Calculated properties

| Formula | System | Functional | Remark | Magnitude of the difference between its faces' vacuum levels [eV] |
|---|---|---|---|---|
| slab model of the orthorhombic Pca21 ZrO2 (100) surface (free-standing, 6 cation layers) | polar axis c, with 1 NH3 taken up on each face per 26 Å² cell | LDA on r2SCAN+rVV10 geometries | not checked against measurements; sensitive to the arrangement of H | 0.00 |
| substrate-free HfO2 film 6 cation layers thick, cut parallel to the (010) plane of the monoclinic P21/c crystal | with 2 NH3 taken up on each face per 26 Å² cell | LDA on r2SCAN+rVV10 geometries | not checked against measurements; sensitive to the arrangement of H | 0.01 |
| slab model of the orthorhombic Pca21 Hf0.5Zr0.5O2 (110) surface (free-standing, 8 cation layers) | polar axis c, Hf and Zr in alternate planes, with 5 H2O taken up on each face per 37 Å² cell | LDA on r2SCAN+rVV10 geometries | not checked against measurements; some molecules are loosely bound and turn easily; sensitive to the arrangement of H | 0.00 |